Within ωB97M-V/C-PCM//B3LYP-D4, the aqueous Si(CH₃)(NH₂)₂-NHSiH₃ + H₂F₃⁻ reaction (Si–N cleavage, SiCN cluster model) (3 added explicit waters, c(etchant) = 1 mol/L, along the associative path) (remark: this method missed its lab check; in ωB97M-V/SMD it lies below a neighboring minimum, so is no barrier from that side) is found to have a Gibbs energy of the fourth transition state relative to the separated reactants (H transfer, 25 °C) of -7.6 kJ/mol.
Within ωB97M-V/C-PCM//B3LYP-D4, aqueous Si-N bond scission in Si(NH₂)F₂-N(SiH₃)₂ (a cluster representing silicon nitride) by H₃PO₄ in the presence of H₃O⁺ (3 extra explicit H2O, [preassociated etchant] = 1 M, associative mechanism) (remark: this method missed its lab check; in ωB97M-V/SMD it lies below a neighboring minimum, so is no barrier from that side) is found to have a Gibbs energy of the fourth transition state relative to the separated reactants (H transfer, 25 °C) of -46.9 kJ/mol.